DFT results

DFT-r2SCAN predicts that tetragonal intermetallic Sr₈CoIrAu₂ (I4/mmm) (remark: doubtful: the cell isn't fully relaxed) has a magnetic moment of 0.09 μB per atom.
HSE12 gives trigonal Mg3 Mn3 Se4 Te2 (P3m1) (on the lattice of Mg3Zn3Se4Te2) a magnetic moment of 1.25 μB per atom.
DFT-r2SCAN gives Sc4Zr3TiIn4 (C2/m) a magnetic moment of 0.58 μB per atom.
DFT-r2SCAN gives monoclinic intermetallic Ag₃PdNi (P2/m) a magnetic moment of 0.14 μB per atom.
DFT-PBEsol predicts that tetragonal cobalt palladium copper nitride CoPdCu₂N (P4/mmm) (-4.5% biaxial strain in the (001) plane) has a magnetic moment of 0.30 μB per atom.
PBEsol+SOC predicts that monoclinic Ga1 O8 P1 V2 (C2/m) has a magnetic moment of 0.17 μB per atom.
DFT-HSE06 gives tetragonal intermetallic Co₂Ni₃Cu (P4/mmm) a magnetic moment of 0.98 μB per atom.
r2SCAN+rVV10 gives tetragonal zirconium vanadium nitride ZrV₂N₃ (P4/mmm) (on the lattice of ZrTi2N3) a magnetic moment of 0.60 μB per atom.
WC predicts that NiAu (P4/nmm) has a magnetic moment of 0.24 μB per atom.
HSE06+D3(BJ) predicts that trigonal Mo3 S2 Se6 V1 (P3m1) has a magnetic moment of 0.08 μB per atom.
DFT-r2SCAN gives hexagonal intermetallic Ni₃In (P6₃/mmc) (-2.4% uniaxial strain along [1-100], other dimensions held) a magnetic moment of 0.21 μB per atom.
DFT-PBEsol gives Ba3FeBi2O9 (P-3m1) (+2.25% shear strain between [11-20] and [1-100]) a magnetic moment of 0.23 μB per atom.